crystal  case  functional  remark  O 1s XPS shift, initial-state part (ref. O bonded to O in O3 gas) [eV]
α-cristobalite SiO2(101) with 4.9 NH2 per nm²  O atom (bonded to N of the surface) of reacted O3 (split into H2NO (with NH2 from the slab, with no bond to the surface) and O2 (on Si)), coverage 0.61 per nm²  r2SCAN ΔSCF on r2SCAN+rVV10 geometries  not checked against measurements; one of several forms of this termination; the surface is metastable, as it has a lower form; other products may be lower  -1.89